DFT results

| Compound | Symmetry | System | Method | ⁷³Ge NQCC (eQV_zz/h) [MHz] | Atomic spin population (Voronoi partitioning) [electrons] |
|---|---|---|---|---|---|
| rutile GeO2 | P42/mnm | Si on Ge's site next to a vacancy of Ge, charge -3, spin 1/2, about C1 symmetry, nucleus: Ge with 6 O at 1.88 to 1.93 Å, 3.16 Å from the atom with the most spin | DD-PBE0 on HSE06 geometries | 17.3 | -0.001 |